{"formula": "BaCuO₂", "sg": "Cmmm, #65", "case": "+0.8% uniaxial deformation along [010]", "xc": "DFT (PBEsol)", "E_strain [meV atom⁻¹]": 0.649, "uniaxial stress (tension positive) [GPa]": 1.723}
{"formula": "InSbS₂", "sg": "C2/m, #12", "xc": "vdW-DF3-opt1", "calculated band gap [eV]": 0.19}
{"formula": "cubic TiAl₃", "xc": "WC", "589 nm reflectivity [%]": 52.20, "n(589 nm)": 3.297, "extinction coefficient k at 589 nm": 3.021, "n(193 nm)": 0.701, "extinction coefficient k at 193 nm": 3.100}
{"formula": "ZrCrGaC", "sg": "P3m1, #156", "xc": "DFT (PBEsol)", "density of electronic states g(E) within roughly 0.4 eV on either side of the Fermi level [states/eV per atom]": 0.601, "spin polarisation of the electronic states near the Fermi level [%]": 11.27, "largest local spin magnetic moment μ_spin [μB]": 1.350}
{"formula": "4H-Si", "sg": "P63/mmc", "xc": "PET-OMat-S (machine-learned potential)", "G_VRH [GPa]": 64.09, "Young's modulus (Voigt–Reuss–Hill average) [GPa]": 155.4, "stiffness matrix element C11 [GPa]": 180.3, "stiffness matrix element C12 [GPa]": 53.58, "stiffness matrix element C13 [GPa]": 36.81, "stiffness matrix element C33 [GPa]": 196.4, "measured": "Si (Fd-3m): shear modulus 64.1 GPa; Si (phase not stated): Young's modulus 160 GPa (membrane material)"}
{"formula": "Mo₄Ru₅Al", "sg": "P4/mmm, #123", "case": "strained +2.25% in shear between [100] and [001]", "xc": "DFT (r2SCAN)", "calculated band gap [eV]": 0.00}
{"formula": "MoMnAs", "sg": "P4/nmm, #129", "case": "+1.5% uniaxial deformation along [100]", "xc": "PBEsol+DMFT", "calculated band gap [eV]": 0.00}
{"formula": "Sc₂GeBr₂", "sg": "R-3m, #166", "xc": "rev-vdW-DF2", "ΔE_f [eV/atom]": -1.52}
{"formula": "Ti₃MoC₃N", "sg": "R3m, #160", "xc": "DFT (PBEsol)", "bulk modulus B_0 [GPa]": 299}
{"formula": "Co₃Si", "sg": "P6₃/mmc, #194", "case": "+3% uniaxial deformation along [1-100]", "xc": "r2SCAN+rVV10", "density of electronic states g(E) within roughly 0.2 eV on either side of the Fermi level [states/eV per atom]": 0.944, "E_strain [meV atom⁻¹]": 10.73, "uniaxial stress (tension positive) [GPa]": 11.12}
{"formula": "Y₂LuZn₆Al₆", "sg": "Fmmm, #69", "xc": "DFT (PBEsol)", "calculated band gap [eV]": 0.00}
{"formula": "TaMnCu₆", "sg": "P4/mmm, #123", "xc": "DFT (r2SCAN)", "remark": "without LO-TO splitting", "maximum zone-center phonon frequency (no LO-TO splitting) [1/cm]": 266}
{"formula": "Co2Cu5Ni5", "sg": "C2/m", "case": "+0.75% biaxial strain in the (001) plane", "xc": "PET-OMat-S (machine-learned potential)", "E_strain [meV atom⁻¹]": 0.723, "direction-averaged in-plane stress σ_ip (positive for tension) [GPa]": 1.353}
{"formula": "AuCu5", "sg": "Pmmn", "case": "-1.5% uniaxial strain along [001]", "xc": "DFT (r2SCAN)", "density of electronic states g(E) within roughly 0.4 eV on either side of the Fermi level [states/eV per atom]": 0.290, "E_strain [meV atom⁻¹]": 1.462, "uniaxial stress (tension positive) [GPa]": -2.661}
{"formula": "Ga₇As₆Sb", "sg": "R3m, #160", "case": "under biaxial strain of +3% in the (0001) plane", "xc": "DFT (r2SCAN)", "volume per atom [Å^3/atom]": 24.7}
{"formula": "SrCu3O4", "sg": "P4/mmm", "xc": "MACE-MPA-0 (machine-learned potential)", "remark": "without LO-TO splitting", "maximum zone-center phonon frequency (no LO-TO splitting) [1/cm]": 535}